r2SCAN meta-GGA predicts that K3Ta3O6(BO3)2 (space group P-62m) has an electric field gradient (EFG) Vzz at potassium nuclei of 1.97 ×10²¹ V/m², a η of the EFG at K of 0.48, a modulus of the potassium nuclear quadrupole coupling e²Qq/h of 2.87 MHz, a highest zero-field quadrupole resonance frequency of the K nuclei of 1.49 MHz, an electric field gradient (EFG) Vzz at tantalum nuclei of -13.2 ×10²¹ V/m² and a η of the EFG at Ta of 0.05.
r2SCAN meta-GGA predicts that ScZr2Ni4Ge4 (space group Immm) has a (ρλ)_max (worst transport axis) of 38.1 ×10⁻¹⁶ Ω m².
HSE06 hybrid DFT predicts that NiNbO4 (space group I41md) has a calculated direct band gap of 2.15 eV.
r2SCAN meta-GGA gives Ca2CeF8 (space group C2/m) a calculated VBM–CBM gap of 2.13 eV.